Computed values

| crystal | case | functional | remark | result |
|---|---|---|---|---|
| clean Si(001)-2×1, strained by −3.0% in its plane | reaction Ge2H6(g) → GeH3* + GeH3* (dissociative adsorption; the two halves go to facing atoms of two dimer rows) at whichever two nearby dimer atoms give the lowest path (bare Si and bare Si), 2.22 nm² cell | HSE06-D3(BJ)//r2SCAN+rVV10 | not checked against measurements; a state with two lone dangling bonds may have a lower, spin-polarized form | reaction energy (from the separated reactants to the product) -2.19 eV |
| transition state of the gas-phase oxidative addition IrCp(CO) + H2 → IrH2Cp(CO) | triplet PES | ωB97X-D3(BJ) | - | magnitude of the imaginary frequency 563 cm-1; total Hirshfeld charge on the first reactant's atoms -0.02 e; net spin population on the first reactant's atoms 1.88 |
| 5-layer stack of WS2 in AbA CaC BcB CaC AbA stacking | stacking notation starts at the bottom, capitals mark anions | rev-vdW-DF2 | not checked against measurements | spacing between the facing atomic planes of layers 1 and 2 (from the bottom) 3.051 Å; spacing between the facing atomic planes of layers 2 and 3 (from the bottom) 3.050 Å; spacing between the facing atomic planes of layers 3 and 4 (from the bottom) 3.050 Å; spacing between the facing atomic planes of layers 4 and 5 (from the bottom) 3.051 Å |
| reaction P2* → 2 P* on Si-terminated C54-TiSi2(111) | - | harmonic transition-state theory on RPBE//rev-vdW-DF2 | - | log10 of the forward rate constant in s⁻¹ (200 °C) 8.3; log10 of the forward rate constant in s⁻¹ (300 °C) 9.0; log10 of the forward rate constant in s⁻¹ (400 °C) 9.5; log10 of the backward rate constant in s⁻¹ (300 °C, per site at unit coverages) 7.4 |
| clean Cu(111) | bis(cyclopentadienyl)ruthenium adsorbed on a full inhibitor layer of aniline (bound by aniline → C6H6N* + ½ H2; 5.4 per nm²), surface cell area 1.48 nm² | optB88-vdW//r2SCAN+rVV10 | not checked against measurements | molecular adsorption energy (negative if bound) -0.57 eV |
| clean Ru(0001) | reaction HBpin → B(pin)* + H* (HBpin = pinacolborane), 1.01 nm² surface unit cell, gas-phase pressure of 10 Pa | transition-state theory on rev-vdW-DF2//r2SCAN+rVV10 | this method missed its lab check on sticking probabilities; a higher saddle may lie on the way | log10 of the reverse rate constant in s⁻¹ (250 °C) 11.7; log10 of the reaction probability per collision (250 °C) 0.0 |
| OH-terminated α-cristobalite SiO2(101), 4.9 single SiOH/nm² | reaction O-MoOCl3* + NH3 → O-MoOCl2(NH2)* + HCl (co-reactant's ligand exchange; following O-H* + MoOCl4 → O-MoOCl3* + HCl; the grafted Mo is bonded to one O of the surface), 1.63 nm² supercell | r2SCAN+rVV10 | not checked against measurements | adsorption energy before reaction (negative if bound) -1.12 eV; reaction energy (from the separated reactants to the separated products) 0.68 eV; reaction energy (from the separated reactants to the separated products, at the best site found) 0.27 eV |
| initially bare rutile TiO2(110), after adsorbing 7.8 HBr per nm² | 1.15 nm² cell | RPBE//r2SCAN+rVV10 | sensitive to the slab's thickness | shift of the vacuum level from the unmodified surface (against the potential deep in the slab) 1.14 eV |
| low-density a-InGaZnO4 (ρ = 5.53 g/cm³) | O atom (bonded to 1 Ga and 2 Zn; to 1 Ga and 3 Zn without the defect; 2.85 Å from the defect) at an O vacancy (charge 0; the missing O was bonded to 1 Ga and 3 Zn; nearest metals Zn at 1.7 Å, Ga at 1.8 Å, Zn at 2.2 Å, Zn at 3.3 Å and Zn at 3.5 Å) | r²SCAN | such values missed their lab check; a learned potential made the glass | quadrupole coupling C_Q of ¹⁷O 4.35 MHz; field-gradient asymmetry η 0.06 |
| gaseous ZrCl3(py) | name: trichloro(pyridine)zirconium | ωB97M-V//ωB97X-D3(BJ) | not checked against measurements | adiabatic ionization energy 5.74 eV |
| a-InZnO (In:Zn = 5:1) | O atom (bonded to 3 In and 1 Zn; 3.17 Å from the defect) at an O vacancy holding one H (charge +1; as H on metal; the missing O was bonded to 3 In; nearest metals In at 2.1 Å, In at 2.3 Å, In at 2.5 Å, In at 3.1 Å and In at 3.2 Å) | r²SCAN | not checked against measurements; a learned potential made the glass; without the cell's charged background, about 0.2 eV higher per unit of positive charge; with the core hole its sign may differ | initial-state O 1s binding-energy shift (relative to its element's mean in the defect-free film) -0.10 eV; initial-state O 1s binding-energy shift (relative to the same atom without the defect) 0.16 eV |
| a free-standing (001) film of 6 cation layers cut from monoclinic (P21/c) Hf0.5Zr0.5O2 | Hf and Zr in alternate planes, with 2 HCl taken up on each face per 27 Å² cell | HSE06 on r2SCAN+rVV10 geometries | not checked against measurements | surface energy (mean of both faces, relative to the crystal and free HCl at 0 K) -0.1 J/m2; energy relative to the bulk monoclinic (P21/c) phase and free HCl at 0 K -16.6 meV per cation; energy of the crystal that it was cut from relative to the bulk monoclinic (P21/c) phase 0.1 meV per cation; energy change from the bare film (per HCl taken up, negative if favorable) -1.329 eV |
| an O vacancy in amorphous In-Ga-Zn oxide (In:Ga:Zn = 5:1:3) | 22 sampled sites that can trap electrons, Fermi level at the conduction band minimum | r²SCAN | a learned potential made the glass; not checked against measurements | share of sites whose stable charge is +2 100 % |
| monoclinic (P21/c) ZrO2 with Al on 12.5% of the cation sites and Ta on 12.5% of the cation sites | stress-free, one quasi-random Zr24Al4Ta4O64 cell | r2SCAN+rVV10 | not checked against measurements | shortest edge of the pseudocubic cell 5.070 Å; middle edge of the pseudocubic cell 5.094 Å; longest edge of the pseudocubic cell 5.305 Å |
| HCHO adsorbed on the clean NiAl(110) surface | not dissociated, surface concentration 1.08E14 cm-2 | r2SCAN+rVV10 | this method missed its lab check | adsorption energy (negative if bound) -1.36 eV |
| non-polar orthorhombic (Pbcn) Hf0.5Zr0.5O2 with Cd on 3.12% of the cation sites and compensating vacancies on 1.56% of the O sites | stress-free, one quasi-random Zr16Hf15CdO63 cell | HSE06 on r2SCAN+rVV10 geometries | not checked against measurements | highest filled level relative to the polar Pca21 phase's (aligned at the anions) -0.21 eV; lowest empty level relative to the polar Pca21 phase's (aligned at the anions) 0.21 eV |
| gas-phase dissociation GaMe(AsH3) → GaMe + AsH3 | - | PBE0-D3(BJ)//ωB97X-D3(BJ) | not checked against measurements | bond dissociation energy at 0 K 0.13 eV |
| reaction Rh(s) + RhF6(g) → 2 RhF3(s) | - | optB88-vdW//rev-vdW-DF2 | this method missed its lab check, putting depositions too far uphill | electronic reaction energy -4.48 eV; reaction free energy with each gas at 1 bar (200 °C) -3.33 eV; reaction free energy with each gas at 1 bar (300 °C) -3.11 eV; reaction free energy with each gas at 1 bar (400 °C) -2.88 eV |
| Ni-terminated (100) surface of δ-phase Ni2Si with adsorbed Si atoms (lattice axes b < a < c) | supercell area of 1.05 nm² | r2SCAN+rVV10//rev-vdW-DF2 | not checked against measurements; the surface itself rearranges | mean formation energy per adsorbate (19.1 per nm², against SiH4(g) and H2(g)) -0.24 eV |
| rutile TiO2 with 3 substitutional Ga_Ti and 1 interstitial Ga in 12 formula units | stress-free P1 phase, most stable arrangement tested, ideal rutile frame with a ≤ b, single-domain state at fixed strain and 0 K | PBEsol | the same calculation in r2SCAN+rVV10 missed its lab check; the rutile cell can't hold a distortion that may lower it; undoped rutile TiO2 comes out much too soft | permittivity between fields of ±1 MV/cm (along c) 90.5; polarization induced by 1 MV/cm (along c, in the stiffer sense) 7.31 μC/cm²; energy density stored at 1 MV/cm (along c, in the stiffer sense) 3.52 J/cm³; polarization induced by 1 MV/cm (along c, in the softer sense) 8.54 μC/cm²; energy density stored at 1 MV/cm (along c, in the softer sense) 4.27 J/cm³ |
| an isolated pair of neutral C and Te atoms | lowest electronic state found, relative to the separate atoms | scalar-relativistic r2SCAN | not checked against measurements | interaction energy (0.45 Å apart) 908.3 eV; interaction energy (0.5 Å apart) 679.6 eV; interaction energy (0.6 Å apart) 388.8 eV; interaction energy (0.7 Å apart) 231.5 eV; interaction energy (0.8 Å apart) 144.2 eV; interaction energy (0.9 Å apart) 93.17 eV |
| clean W(110) | reaction Hthd → C11H19O2* + H* (in which further bonds part too; Hthd = 2,2,6,6-tetramethyl-3,5-heptanedione (enol)), 1.48 nm² surface unit cell, gas-phase pressure of 10 Pa | transition-state theory on rev-vdW-DF2//r2SCAN+rVV10 | this method missed its lab check on sticking probabilities; other bonds change too | log10 of the net rate per site in s⁻¹, ignoring competing reactions (150 °C) 4.3; log10 of the net rate per site in s⁻¹, ignoring competing reactions (250 °C) 4.2; log10 of the net rate per site in s⁻¹, ignoring competing reactions (350 °C) 4.2; log10 of the net rate per site in s⁻¹, ignoring competing reactions (450 °C) 4.2 |
| interstitial N2 molecule in amorphous In-Ga-Zn oxide (In:Ga:Zn = 2:1:2) | vs. gas-phase N2, Fermi level set to the CB edge, site by a void, relaxed structure for q = 0: N2 molecule, zero metal coordination on each N | DD-PBE0 | a learned potential made the glass; not checked against measurements; without dispersion; one site in one model | formation energy (charge 0) 0.44 eV |
| rutile-type TiO2–GeO2 superlattice with (110) interfaces | alternating 1 and 3 cation planes, zero stress | LDA | not checked against measurements | energy relative to 0.25 rutile TiO2 + 0.75 rutile GeO2 19.7 meV per formula unit |
| amorphous In-Ga-Zn oxide (In:Ga:Zn = 1:3:2) | In atom (neighbours O at 2.04, 2.16, 2.18, 2.21, 2.21 and 2.30 Å; nearest metal Ga at 2.98 Å; 4.09 Å from the defect) at interstitial H (charge 0; as H on metal; nearest metals Zn at 1.6 Å, Ga at 2.5 Å, Zn at 2.8 Å, Ga at 3.0 Å and In at 3.2 Å) | HSE06 on r2SCAN geometries | a learned potential made the glass; the structure isn't a minimum in HSE06; this form is never the stable one in HSE06 | net s spin on the atom (in its PAW sphere) -0.001 electrons; net p spin on the atom (in its PAW sphere) 0.000 electrons; net d spin on the atom (in its PAW sphere) 0.001 electrons |
| monoclinic P21/c ZrO2 with 6.25% cation-site In doping and 1.56% of O sites vacant for charge compensation | epitaxial constraint: polar phase (001), biaxial strain +2%, orientation of lowest energy for this phase, 1 SQS, Zr30In2O63 | r²SCAN | not checked against measurements | shortest edge of the pseudocubic cell 5.172 Å; middle edge of the pseudocubic cell 5.182 Å; longest edge of the pseudocubic cell 5.391 Å |
| [Fe(CH3O3S)(H2O)5]²⁺(aq) | octahedral, sextet, ligand bound by 1 sulfuryl O; ligand, in any protonation state: methanesulfonate | ωB97M-V/SMD//B3LYP-D4 with 12 explicit outer waters | - | total intrinsic atomic orbital charge on the outer waters 0.81 e |
| amorphous Ga-Zn oxide (Ga:Zn = 5:1) | O atom (bonded to 2 Ga and 1 Zn at 1.86 to 2.04 Å) (the higher in coupling of 2 such), defect-free, quenched sample 2 | HSE06 on r2SCAN geometries | such values missed their lab check; a learned potential made the glass | quadrupole coupling C_Q of ¹⁷O 5.77 MHz |
| Si–H bond cleavage in SiHF2-H by OH⁻ in aqueous solution | 3 extra explicit H2O, [etchant] = 1 M, associative pathway | PBE0-D3(BJ)/SMD//B3LYP-D4 | this method missed its lab check; no saddle was found, so a constrained structure stands in for it | Gibbs energy of the first transition state relative to the separated reactants (Si-O forms and H transfer, 25 °C) 32.5 kJ/mol; Gibbs energy of the third transition state relative to the separated reactants (Si-O forms and H transfer, 25 °C) 9.5 kJ/mol |
| bare α-Al2O3(0001) | Cl atom (bonded to Mo; one of 2 alike) of intact adsorbed MoOCl4, coverage 0.73 per nm² | r2SCAN ΔSCF on r2SCAN+rVV10 geometries | its lab check passed, but had no case like this; partly dissociated, with a bond stretched by over 18%; a bond of the surface opens; less sure, as electrons probably drifted into a level that the hole pulls down; a charge-transfer final state, so the main line may lie higher | core-level Cl 2p3/2 binding energy (from the vacuum level of the adsorbate-free surface, calibrated to one measured line) 204.17 eV |
| reaction cyclo[CH2CH2CH2CH2CH]* → cyclo[CH2CH2CH2CHCH]* + H* on Si-terminated NiSi2(111) | - | rev-vdW-DF2 | - | C-H distance in the transition state (breaking bond) 1.98 Å; magnitude of the transition state's imaginary frequency (rigid slab) 420 cm-1; net Bader charge on the adsorbate in the transition state -0.67 e; zero-point correction to the forward barrier -0.19 eV |
| cluster of 6 Ta atoms on the clean (100) surface of distorted cubic TaN | most stable isomer not lying flat on the surface | PBEsol | a soft, vacancy-free slab, unlike the real crystal | shortest Ta-Ta distance within the cluster 2.53 Å; shortest distance to a surface N atom 2.05 Å; net Bader charge on the cluster 1.26 e; net Hirshfeld spin moment on the cluster 0.0 μB; adhesion energy against the free cluster frozen in this shape (positive if bound) 15.99 eV |